First-principles data

Ir_i in amorphous MoN, relaxed from the largest voids, site-averaged by r2SCAN meta-GGA (remark: a learned potential made the glass) → Bader charge of Ir (at the easiest hop's saddle) -0.06 e, Bader volume of Ir (at the easiest hop's saddle) 17.8 Å³, magnetic moment of Ir (at the easiest hop's saddle) 0.0 μB, distance from Ir to its nearest atom (at the easiest hop's saddle) 2.01 Å
gas-phase reaction NH2Br → NHBr + H by ωB97M-V//PBE0-D3(BJ) (remark: not checked against measurements) → bond dissociation enthalpy at 298 K 392.4 kJ/mol, Gibbs energy of reaction at 298 K and 1 bar 358 kJ/mol, Gibbs energy of reaction at 500 K and 1 bar 334 kJ/mol, Gibbs energy of reaction at 700 K and 1 bar 309 kJ/mol
H-for-O substitution at the (010)-plane 180° ferroelectric domain wall in o-phase (Pca2_1) HfO₂, opposite tetragonal-mode signs in the two domains, no polar-layer offset (locally Pbca), q = +1, defect at nonpolar parent coordinates (0.25, 0.75, 0.25), 3-coordinate O site, 53 Å² of DW per defect, DW motion with O crossing the cation plane by r2SCAN on r2SCAN+rVV10 geometries (remark: not checked against measurements) → barrier for the same area of wall without the defect 0.856 eV
(110) surface of tungsten carrying 3.5 Br per nm² on the terrace, etch step *WBr3 + *Br → WBr4(g) (the W is an adatom, and takes Br from the terrace), lateral cell area of 1.13 nm² by RPBE//r2SCAN+rVV10 (remark: not checked against measurements; the initial surface has a lower form; the open-shell product is less sure; the products lie above the transition state; the saddle covers only part of the step; the saddle may be that of another motion) → overall barrier (largest rise from any state to a later one, desorption included) 3.96 eV
gas-phase reaction Al(NMe2)3 + H2O → Al(NMe2)2(OH) + HNMe2 by ωB97M-V//PBE0-D3(BJ) (remark: not checked against measurements) → reaction enthalpy at 298 K -48.1 kJ/mol, Gibbs energy of reaction at 298 K and 1 bar -61 kJ/mol, Gibbs energy of reaction at 500 K and 1 bar -70 kJ/mol, Gibbs energy of reaction at 700 K and 1 bar -79 kJ/mol
the reaction H2O* → OH* + H* on Ni/Si-terminated NiSi(111) by harmonic transition-state theory on optB88-vdW//rev-vdW-DF2 (remark: the same calculation in rev-vdW-DF2 missed its lab check on barriers) → log10 of the forward rate constant in s⁻¹ (200 °C) 10.8, log10 of the forward rate constant in s⁻¹ (300 °C) 11.1, log10 of the forward rate constant in s⁻¹ (400 °C) 11.2, log10 of the backward rate constant in s⁻¹ (300 °C, per site at unit coverages) -2.9, log10 of the reaction probability per collision from the gas (300 °C) -0.3
Ru (P6₃/mmc), silver impurity atom on the (0001) facet, dense-packed B step with triangular microfacets, non-reconstructed (011̄9) vicinal with an A-B-A-B step sequence and 10.5 Å mean step spacing, step-bound Ag_ad, one every 8.1 Å of step by GGA-PBEsol (remark: converged only to about 0.04 eV) → change in the work function from the clean surface's -0.07 eV
the aqueous conversion of [InF3(OH)(H2O)2]⁻ (octahedral, singlet) to [InF3(OH)]⁻ (tetrahedral, singlet), balanced by liquid water by PBE0-D3(BJ)/SMD//B3LYP-D4 with no outer waters (remark: not checked against measurements) → standard Gibbs energy change at 25 °C -3.5 kJ/mol
CCHCHCCCH₂CC* + O* -> CCHCHCCCHCC* + OH* on Ir (211) by harmonic transition-state theory on rev-vdW-DF2 (remark: this method missed its lab check on barriers) → log10 of the forward rate constant in s⁻¹ (200 °C, per site at unit coverages) -4.9, log10 of the forward rate constant in s⁻¹ (300 °C, per site at unit coverages) -1.9, log10 of the forward rate constant in s⁻¹ (400 °C, per site at unit coverages) 0.2, log10 of the backward rate constant in s⁻¹ (300 °C, per site at unit coverages) 0.5
polar orthorhombic (Pca21) Hf0.5Zr0.5O2 with Ge on 6.25% of the cation sites, (111) film at -1% biaxial strain, one quasi-random Hf15Zr15Ge2O64 cell, uniform polarization reversal with the polar and spacer layers swapping roles by DFT-LDA (remark: not checked against measurements) → switching barrier 29.6 meV per formula unit, energy of the reversed state relative to the start, with the dopants left in place -0.1 meV per formula unit, spontaneous polarization (half the charge switched along c) 51.1 μC/cm²
amorphous InGaO_x (In/Ga = 2/1), In atom (bonded to 6 O at 2.14 to 2.35 Å), no defects, quench #2 by HSE06 on r2SCAN geometries (remark: such values missed their lab check, which had only other elements; a learned potential made the glass) → quadrupole coupling C_Q of ¹¹⁵In 254 MHz
non-crystalline SiO₂ with 4.1 surface OH groups per square nanometer, reaction O-[C3H9Si]* + MoO2Cl2 → O-MoOCl2(O[C3H9Si])* at a full inhibitor layer of (diethylamino)trimethylsilane (bound by SiMe3(NEt2) + H* → SiC3H9* + C4H11N; 2.8 per nm²), lateral cell area: 1.45 nm² by optB88-vdW//r2SCAN+rVV10 (remark: not checked against measurements; one patch of a glass that a learned potential made; the slab has a lower form) → transition-state energy (relative to the separated reactants) 0.82 eV, activation barrier (from the adsorbed state) 1.43 eV, reaction energy (from the separated reactants to the adsorbed products) -0.30 eV